Calculated properties

Formula	System	Method	Remark	Result
HCOOH adsorbed on Si(100)-(2×1), with one Cl on each dimer atom	coverage 0.85 per nm², intact	HSE06-D3//r2SCAN+rVV10	not checked against measurements; at best metastable, as a reacted form is lower in r2SCAN+rVV10	ΔE_ads (negative means binding) -0.20 eV
the reaction H2* → 2 H* on Al/Ni-terminated NiAl(110)	-	rev-vdW-DF2	DFT didn't follow the whole path	r‡(H–H), breaking bond 1.26 Å; ν_imag of the transition state (magnitude, slab frozen) 952 1/cm; net Bader charge on the adsorbate in the activated complex -0.26 e; zero-point energy correction to the forward activation energy -0.02 eV
anosovite-type Ta3N5	interstitial arsenic atom	r2SCAN meta-GGA	-	minimum As–N interatomic distance in charge state +3 1.90 Å; minimum As–N interatomic distance in charge state +1 2.01 Å; minimum As–N interatomic distance in charge state -1 2.04 Å
AlH2F adsorbed on the Al-terminated Al3Ti(110) surface	-	detailed balance with unit sticking on optB88-vdW//rev-vdW-DF2	the same calculation in rev-vdW-DF2 missed its lab check on binding energies	log10 of the desorption rate constant in s⁻¹ at 200 °C -1.4; log10 of the desorption rate constant in s⁻¹ at 300 °C 1.8; log10 of the desorption rate constant in s⁻¹ at 400 °C 4.0
H2O2-induced Ge–Ge bond oxidation in a Ge(OH)3-GeH3 cluster modeling elemental Ge under aqueous conditions	3 further explicit waters, etchant at 1 mol/L, multistep oxidation	ωB97M-V/SMD//B3LYP-D4	this method missed its lab check	ΔE_el(separated reactants → reactant complex) -44.6 kJ mol⁻¹; electronic energy of the first saddle point (Ge–O bond making with 2 H transfers) relative to the separated-reactant asymptote 22.8 kJ mol⁻¹; electronic energy of INT (adduct) relative to infinitely separated reactants 17.6 kJ mol⁻¹; electronic energy of the second transition state relative to the separated reactants (Ge-O forms, Ge-Ge breaks and O-O breaks) 61.8 kJ/mol; electronic energy of the exit-channel complex relative to the separated-reactant asymptote -417.0 kJ mol⁻¹
the gas-phase dissociation BH2(NCO) → BH(NCO) + H	-	PBE0-D3(BJ)//ωB97X-D3(BJ)	not checked against measurements	dissociation energy at 0 K 4.16 eV
the reaction SiIOCH(CH2N(CH3)2)(CH3)* → SiOCH(CH2N(CH3)2)(CH3)* + I* on Si-terminated NiSi2(111)	-	harmonic transition-state theory on optB88-vdW//rev-vdW-DF2	the same calculation in rev-vdW-DF2 missed its lab check on barriers; close to its periodic image, so may depend on the cell's size	200 °C forward rate constant, log10(k/s⁻¹) 12.1; 300 °C forward rate constant, log10(k/s⁻¹) 12.2; 400 °C forward rate constant, log10(k/s⁻¹) 12.3; 300 °C reverse rate constant per site at unit coverages, log10(k/s⁻¹) 10.8
Cl substituting for Ru at the coincidence interface of RuAl(110) with N-terminated TiN(111)	substituting on the most compressed Ru site, one solute atom per 1.64 nm², matched at 13:21 surface cells, rotated by 11.3°, TiN strained by 1.7% and -1.2%	r2SCAN meta-GGA	not checked against measurements; an idealized interface, with no sites tried inside the TiN	segregation energy from substitutional solution in the RuAl bulk (negative when the solute is bound) -1.39 eV